{"formula": "ScHfMn4", "sg": "F-43m", "case": "V substituting for Mn, 1 in 16", "xc": "r²SCAN", "remark": "doubtful", "mean density of states in a window of roughly ±0.4 eV centred on E_F [states/eV per atom]": 0.808, "spin polarization P close to the Fermi level [%]": -1.54, "total spin magnetic moment of the cell [μB]": 11.32, "highest spin moment of any atom [μB]": 2.330}